Calculated properties

ordered Mg0.5Zn0.5Se in R3m was studied in HSE06, where its computed band gap equals 2.75 eV.
Within GFN1-xTB (tight binding), ordered GaSb0.2As0.8 in I-4m2 is found to have a shear modulus (Hill average) of 26.53 GPa, a Young's modulus (Hill average) of 68.75 GPa, an elastic constant C11 of 96.26 GPa, an elastic constant C12 of 28.34 GPa, an elastic constant C13 of 43.53 GPa and an elastic constant C33 of 81.97 GPa.
TaRh2 in Cmmm was studied in GAM, where its energy of formation equals -0.53 eV per atom.
Within AM05, Co2HfSi2 in I4/mmm is found to have a density of states within about 0.2 eV of the Fermi level of 0.511 states/eV per atom.
Within BEEF-vdW, Sc2RuP in Amm2 is found to have a volume of 17.7 Å³ per atom.
LiGaSTe in I2_12_12_1 was studied in r2SCAN, where its density equals 4.006 g/cm³, its mean distance to the nearest neighbour equals 2.435 Å, its lattice constant a equals 5.826 Å, its lattice constant b equals 6.138 Å, its lattice constant c equals 10.96 Å and its mean distance from the Li site to its 4 nearest neighbours equals 2.620 Å.
Within r2SCAN, CsRbAgSb in Ama2 is found to have an energy of formation of -0.49 eV per atom.
Within MGGAC, Ce2N2Te in P-3m1 is found to have a hole mass (harmonic mean over directions) of 0.879 m_e.
Sn2Pb5Si in P3m1 was studied in PET-OMat-S (machine-learned potential) (remark: without LO-TO splitting), where its top optical phonon equals 254 cm⁻¹.
Within Stillinger-Weber (force field), ordered Zn0.5Hg0.5Se in Cm (uniaxial [001] strain of +2%) is found to have an energy relative to the unstrained cell of 1.891 meV/atom and a uniaxial stress, positive in tension of 1.226 GPa.
Within r2SCAN, La2GeMoO8 in I-4 (remark: without LO-TO splitting) is found to have a top optical phonon of 901 cm⁻¹.
Within LDA, Ga4Sb3As in P3m1 is found to have a density of states within about 0.2 eV of the Fermi level of 0.039 states/eV per atom.
Ba2MgAgAu4Zn4 in C2/m was studied in r2SCAN, where its mean distance from the Ag site to its 12 nearest neighbours equals 2.946 Å.
ordered In0.5Al0.5Au in P4/mmm was studied in PBEsol, where its volume equals 18.1 Å³ per atom.
Ti5Mo in Cmmm (in the V5Mo lattice) was studied in r2SCAN, where its mean distance to the nearest neighbour equals 2.545 Å and its mean distance from the Ti site to its first shell of neighbours equals 2.708 Å.
Within PBEsol, Ca2Li3Ga in Cm is found to have a density of states within about 0.2 eV of the Fermi level of 0.593 states/eV per atom, a shear modulus (Hill average) of 12.47 GPa, a Young's modulus (Hill average) of 31.61 GPa, a Drude plasma energy (mean over directions) of 2.970 eV, a resistivity times mean free path, ρλ (mean over directions) of 22.37 10⁻¹⁶ Ω m² and a Poisson's ratio (Hill average) of 0.268.
Within GAM, Pb4S3O5 in P1 (remark: doubtful: it includes the strain energy of another functional's geometry) is found to have an energy of formation of -0.21 eV per atom.
Cu2ZnSiS4 in Pmn21 (-0.75% biaxial strain in the (001) plane) was studied in PBEsol, where its energy relative to the unstrained cell equals 1.080 meV/atom and its mean in-plane stress, positive in tension equals -1.321 GPa.
Within HSE06, Ni3Sn-type Ni3In (uniaxial [1-100] strain of -2.4%) (remark: doubtful: the cell isn't fully relaxed) is found to have a volume of 13.7 Å³ per atom.
Nb6PtAl in Pm-3 was studied in PET-MAD-S 1.6 (machine-learned potential), where its lowest optical phonon at the zone centre (negative if imaginary) equals 85.17 cm⁻¹.
Within HSE06, Rh3AsP in I2_12_12_1 is found to have a lowest optical phonon at the zone centre (negative if imaginary) of 15.86 cm⁻¹.
Within MACE-MPA-0 (machine-learned potential), ordered Hf1.5Zr0.5Al in P-3m1 is found to have a shear modulus (Hill average) of 62.45 GPa, a Young's modulus (Hill average) of 159.3 GPa, an elastic constant C11 of 194.1 GPa, an elastic constant C12 of 96.33 GPa, an elastic constant C13 of 62.60 GPa and an elastic constant C33 of 232.3 GPa.
Within HSE06, Mg2CdZnO4 in P4mm (under biaxial strain of -1.5% in the (001) plane) is found to have a computed band gap of 1.80 eV.
HfTiNbSn in P4mm was studied in PET-OMat-S (machine-learned potential), where its shear modulus (Hill average) equals 47.14 GPa, its Young's modulus (Hill average) equals 124.8 GPa, its elastic constant C11 equals 153.7 GPa, its elastic constant C12 equals 116.6 GPa, its elastic constant C13 equals 83.74 GPa and its elastic constant C33 equals 185.7 GPa.
Within PBEsol, LiAlTe2O8 in C2/m is found to have a shear modulus (Hill average) of 30.01 GPa, a Young's modulus (Hill average) of 71.38 GPa, a Poisson's ratio (Hill average) of 0.189, a longitudinal speed of sound in a polycrystal of 4.133 km/s and a transverse speed of sound in a polycrystal of 2.559 km/s.
Ca2LaAlN in P4/mmm was studied in r2SCAN+SOC, where its energy of formation equals -0.74 eV per atom.
zircon-type LuVO4 was studied in PBEsol+DMFT, where its largest lasting moment of a d shell in the paramagnet equals 0.000 μB and its largest instantaneous moment of a d shell equals 1.476 μB.
Within HSE06, MgZn3Se2Te2 in P3m1 (under biaxial strain of -3.6% in the (0001) plane) is found to have a volume of 25.7 Å³ per atom.
In experiments on BiVO4 (phase not stated), the refractive index is 2.45 (at 670 nm, mean index). tetragonal scheelite BiVO4 was studied in PBEsol, where its lowest optical phonon at the zone centre (negative if imaginary) equals 69.74 cm⁻¹, its mean electronic relative permittivity equals 7.199, its long-wavelength refractive index (mean over directions) equals 2.683 and its birefringence (extraordinary less ordinary index) equals -0.223.
Within r2SCAN, Ba4BiTe2Br in I4/mmm (remark: doubtful) is found to have a mean electron mass of 0.38 electron masses.
Within r2SCAN, Cs2CoS2F in P-3m1 (uniaxial [0001] strain of +1.5%) is found to have an energy relative to the unstrained cell of 1.430 meV/atom and a uniaxial stress, positive in tension of 1.387 GPa.
TaNbV2O10 in Amm2 was studied in HISS, where its volume equals 15.1 Å³ per atom.